We ran r2SCAN on chenite (Pb$_{4}$Cu(SO$_{4}$)$_{2}$(OH)$_{6}$) and found that its magnetisation is 0.035 T.
We ran r2SCAN on triclinic LaCuPuS$_{4}$ (P-1) and found that its magnetisation is 0.39 T.
When orthorhombic HfCoSi (Pnma) is calculated with r2SCAN, the magnetisation is 0.22 T and the spin polarisation at Fermi level is 16 %.
We ran r2SCAN on rhombohedral Na$_{4}$Mn$_{3}$TiS$_{8}$ (R-3m) and found that its magnetisation is 0.15 T and its spin polarisation at Fermi level is 37 %.
We ran r2SCAN+U on triclinic Ca$_{3}$Mn$_{2}$SbO$_{9}$ (P-1) and found that its magnetisation is 0.48 T and its spin polarisation at Fermi level is 100 %.
When orthorhombic ScFeB$_{2}$ (Pnma) is calculated with r2SCAN, the magnetisation is 0.30 T and the spin polarisation at Fermi level is -37 %.
When Li2AmF6 (P-31m) is calculated with r2SCAN, the magnetisation is 0.55 T.
When rhombohedral Rb$_{3}$TlPu$_{3}$Se$_{8}$ (R-3m) is calculated with r2SCAN+rVV10, the magnetisation is 0.33 T and the spin polarisation at Fermi level is 92 %.
When hexagonal Hf$_{5}$Al$_{3}$ (P6$_{3}$/mcm) is calculated with r2SCAN, the magnetisation is 0.038 T and the spin polarisation at Fermi level is 4 %.
We ran r2SCAN on monoclinic VNi$_{2}$Pt$_{2}$ (C2/m) and found that its magnetisation is 0.14 T and its spin polarisation at Fermi level is -47 %.
When InPu2F8 (Cm) is calculated with r2SCAN, the magnetisation is 0.61 T and the spin polarisation at Fermi level is 100 %.
We ran r2SCAN on hexagonal PaFeNiH$_{6}$ (P-6m2) and found that its magnetisation is 0.080 T and its spin polarisation at Fermi level is -69 %.
When H6MnPu2 (Fm-3m, No. 225) is calculated with r2SCAN, the magnetisation is 1.42 T and the spin polarisation at Fermi level is 100 %.
We ran r2SCAN+U on Mg2FeTa2O8 (C2/c) and found that its magnetisation is 0.32 T.
We ran r2SCAN on orthorhombic La$_{4}$Ga$_{3}$Si (Pmm2) and found that its magnetisation is 0.072 T and its spin polarisation at Fermi level is 45 %.
When monoclinic GdAl$_{3}$(BO$_{3}$)$_{4}$ (C2) is calculated with r2SCAN, the magnetisation is 0.45 T.
We ran r2SCAN on hexagonal Y$_{6}$GaSn$_{2}$ (P-62m) and found that its magnetisation is 0.23 T and its spin polarisation at Fermi level is 90 %.
We ran r2SCAN+rVV10 on K3Sc3USe8 (R-3m) and found that its magnetisation is 0.056 T.
When trigonal CaRhAsO$_{6}$ (P-31c) is calculated with r2SCAN, the magnetisation is 0.21 T and the spin polarisation at Fermi level is -100 %.
We ran r2SCAN on rhombohedral CsPt$_{4}$O$_{8}$ (R-3m) and found that its magnetisation is 0.048 T and its spin polarisation at Fermi level is 100 %.
When rhombohedral CaLa$_{3}$Ni$_{14}$ (R3m) is calculated with r2SCAN, the magnetisation is 0.15 T and the spin polarisation at Fermi level is -43 %.
We ran r2SCAN on rhombohedral AgReF$_{6}$ (R-3) and found that its magnetisation is 0.19 T.
When monoclinic Ni$_{3}$PdPt (C2/m) is calculated with r2SCAN, the magnetisation is 0.57 T and the spin polarisation at Fermi level is -68 %.
When RhIrTaO6 (P42nm) is calculated with r2SCAN, the magnetisation is 0.12 T.